Simulation summary

When the lanthanum boride La<sub>3</sub>B<sub>4</sub> [Immm] is calculated with r²SCAN, the D(E) averaged from about 0.4 eV below to about 0.4 eV above E<sub>F</sub> is 0.659 states/eV per atom.
We ran GGA-PBEsol on a neutral barium antisite on the calcium site in ordered Ba<sub>0.5</sub>Sr<sub>0.25</sub>Ca<sub>0.25</sub> [F-43m] (32-atom host supercell) and found that its D(E) averaged from about 0.4 eV below to about 0.4 eV above E<sub>F</sub> is 1.399 states/eV per atom.
We ran DFT-LDA on Ti<sub>3</sub>NbC<sub>2</sub>N<sub>2</sub> [Cmmm] and found that its D(E) averaged from about 0.4 eV below to about 0.4 eV above E<sub>F</sub> is 0.363 states/eV per atom.
When a substitutional silver impurity at the copper site in niobium copper silicide Nb<sub>5</sub>Cu<sub>4</sub>Si<sub>4</sub> [I4/m] (substitution level 1/12) is calculated with HSE, the D(E) averaged from about 0.4 eV below to about 0.4 eV above E<sub>F</sub> is 0.253 states/eV per atom.